First-principles data

H hopping between interstitial positions in tungsten silicide (WSi$_{2}$) [I4/mmm, no. 139] (at the highest-energy saddle point for 3D diffusion, H coordinated by 2 Si) was studied in DFT-r2SCAN, where its shortest H-Si distance equals 1.56 Å, its distance of H from the nearest ideal Si site equals 1.31 Å and its length of H's hop equals 3.09 Å.